First-principles data

Formula & Symmetry & Functional & Result \\
\hline
4H-SiC, doped with 10^20.5 cm⁻³ Al, grown at 2200 °C with anion share 0.8 & - & VASP (PBEsol) & common logarithm of the number of holes per cubic centimeter 20.50; base-10 logarithm of the equilibrium solubility in cm⁻³ 20.68; dopant chemical potential relative to saturation -0.176 eV \\
C2CdNa2O6 & R-3, rhombohedral & r2SCAN & atomic volume 11 Å³ per atom \\